Computed values

low-density amorphous InGaZnO₄ (4.75 g/cm³), Zn atom (neighbours O at 1.93, 1.97, 2.03 and 2.05 Å; nearest metal Zn at 2.99 Å), defect-free, quenched sample 1 | r²SCAN (remark: not checked against measurements; a learned potential made the glass) | initial-state Zn 1s core-level binding energy shift relative to the Zn average in the defect-free film: -0.52 eV